Compound; System; Theory; Remark; Calculated mean energy of the minority-spin N p level in the gap (above the valence band edge) [eV]; Calculated bottom of the minority-spin N p level in the gap (above the valence band edge) [eV]; Calculated top of the minority-spin N p level in the gap (above the valence band edge) [eV]; Filling of the minority-spin N p level in the gap [%]; Share on N of the minority-spin N p level in the gap [%]
4H-SiC (P63mc) with N on 2.08% of the Si sites (1.0×10²¹ cm⁻³); periodic array of neutral dopants, site beside 4 C (hexagonal), at the undoped r2SCAN lattice, site symmetry 3m, no spin-orbit coupling; LAK on r2SCAN geometries; "not checked against measurements; another form is close in energy, and other methods may prefer it"; 2.45; 2.42; 2.49; 0.0; 28